Calculated properties

Co2BiAsS2 in P21 by PBEsol+DMFT => maximum PM-phase persistent d-shell moment 0.065 μB, instantaneous d-shell moment (maximum over sites) 1.357 μB
cobalt lithium silicide (Co2LiSi) in Fm-3m by LDA => heat of formation -0.5 eV per atom
HfO3 in Cmcm by LDA => computed band gap 3.0 eV
CaSiSe3 in Pm-3m by MACE-MPA-0 (machine-learned potential) => bulk modulus K 46 GPa
VMnCo4Ga2 in R3m, R3m order with 25% unlike pairs by r²SCAN => cell volume per atom 12 Å³ per atom
tantalum boride (Ta3B4) in Immm, +2.4% biaxial strain in the (001) plane, other dimensions held by PBEsol => computed band gap 0.0 eV
scandium ruthenium carbide (ScRuC2) in P4/nmm by PBEsol => N(E) within ~0.2 eV of E_F 0.533 states/eV per atom, polycrystalline shear modulus in the Voigt-Reuss-Hill approximation 57.71 GPa, Young's modulus (Voigt–Reuss–Hill average) 158.5 GPa, single-crystal elastic constant C11 280.9 GPa, single-crystal elastic constant C12 158.8 GPa, single-crystal elastic constant C13 159.7 GPa
ordered ZnS0.75Te0.25 in Pm by r²SCAN => m_h* (harmonic average over directions) 0.353 m0, polycrystalline shear modulus in the Voigt-Reuss-Hill approximation 31.50 GPa, Young's modulus (Voigt–Reuss–Hill average) 81.87 GPa, Voigt-Reuss-Hill Poisson ratio ν_VRH 0.300, aggregate compressional wave velocity V_P 4.866 km/s
lead tin sulfide (PbSnS2) in P2_1/m by r²SCAN => computed smallest direct gap 0.970 eV
zinc aluminum selenide (Zn3Al2Se6) in R3 by PBEsol => cell volume per atom 23 Å³ per atom
MoWN4 in P-6m2, +2% biaxial strain in the (11-20) plane by PBEsol => cell volume per atom 10 Å³ per atom
lead tin magnesium telluride (PbSn2Mg2Te5) in I4mm, +3% uniaxial strain along [110], other dimensions held by M06-SX => computed band gap 1.0 eV
calcium gold phosphide (Ca2AuP) in R3m by N12 => CBM effective mass 0.46 m0
AlKSeS in C2 by PET-OMAD-S (machine-learned potential) => cell volume per atom 28 Å³ per atom
SiO2 in P-3m1 by HSE06+D3(BJ) => computed band gap 8.6 eV [experimental value: SiO2 (phase not stated): band gap = 9.0 eV (300 K)]
ordered In0.75Ga0.25Se in R3m, +1% biaxial strain in the (0001) plane by r2SCAN+D3(BJ) => cell volume per atom 29 Å³ per atom
yttrium oxide (Y4O3) in I4/mmm by MACE-MPA-0 (machine-learned potential) => lowest optical phonon frequency at Γ (imaginary shown as negative) 118.3 1/cm
Sc-Pt-Pd-Ni compound Sc4Pt2PdNi in R-3m, at 12 GPa by LDA => N(E) within ~0.2 eV of E_F 0.671 states/eV per atom
iron silicide (FeSi) in P6_3/mmc, started as NiAs type by LDA (remark: doubtful) => cell volume per atom 11 Å³ per atom
barium strontium gold oxide (Ba3SrAu2O) in Cmmm by optB88-vdW (remark: doubtful: it includes the strain energy of another functional's geometry) => heat of formation -1.3 eV per atom
Sn3Zn2SeTe4 in R3m by r²SCAN => N(E) within ~0.2 eV of E_F 0.119 states/eV per atom
strontium palladium antimonide (SrPdSb3) in I4mm by HSE06 => computed band gap 0.0 eV
Ti-Ni-Pt compound TiNi2Pt in P4/mmm, -3% biaxial strain in the (001) plane by N12 => mean carrier speed at the Fermi energy 2.730 10⁵ m/s, strain energy per atom 26.54 meV/atom, average of the two in-plane principal stresses (tension taken as positive) -11.80 GPa
tin mercury sulfide (SnHg3S4) in P-43m, +1% biaxial strain in the (001) plane by v2-sregTM => CBM effective mass 0.31 m0